Simulation summary

Formula; Symmetry; System; Method; Remark; Binding energy of interstitial nitrogen to the vacancy excluding ZPE (positive for attraction) [eV]; Energy released when the vacancy captures an interstitial N atom (positive if exothermic, with r²SCAN zero-point correction) [eV]
Ni2Al3; P-3m1; N trapped at a vacancy of Al, the lowest of the inequivalent Al sites, N next to 4 Al, one Ni atom moved from its own site to a site of Al; r²SCAN+rVV10 on rescaled r²SCAN geometries; "not checked against measurements; the lowest interstitial has a host atom off its site, which may take a high barrier to reach; in the undisturbed crystal it would dissolve less, bind to vacancies more strongly and perhaps move faster; includes the vacancy's move to another kind of site"; 0.92; 0.91